Calculated properties

Crystal, Symmetry, System, Functional, Remark, Isotropic hyperfine coupling constant of ⁶⁷Zn [MHz], Axial hyperfine parameter b(⁶⁷Zn) (where A∥ = a + 2b) [MHz]
wurtzite ZnO, P63mc, "Ag on Zn's site next to N on O's site, charge 0, spin 1, about C1 symmetry, nucleus: Zn with 3 O at 1.95 Å and 1 N at 2.08 Å, 2.08 Å from the atom with the most spin", HSE, the ground state is unsure; the isotropic part lacks core polarization, -8.57, 4.32
IGZO (InGaZnO4), P2/m, "W_In, Ga and Zn ordered in rows, charge +2, spin 1/2, on the In site with 6 O at a mean 2.19 Å, about Ci symmetry, nucleus: Zn with 4 O at 1.96 to 2.06 Å, 3.58 Å from the atom with the most spin, mean of 2 alike", HSE, sensitive to the k-mesh; the isotropic part lacks core polarization, 4.33, 0.28